MoSi2 (P6222), C40 structure, in shear on (0001) along [-12-10], other stresses relaxed
functional: r²SCAN
remark: treated as a metal, though r2SCAN gives it a small gap
length of the most stretched Mo–Si bond at 17.5% shear strain: 2.758 Å
length of the most stretched Mo–Si bond at 19.8% shear strain: 2.796 Å
length of the most stretched Mo–Si bond at 20.6% shear strain: 2.804 Å
length of the most stretched Mo–Si bond at 21% shear strain: 2.809 Å
length of the most stretched Mo–Si bond at 21.4% shear strain: 2.811 Å
length of the most stretched Mo–Si bond at 21.9% shear strain: 2.762 Å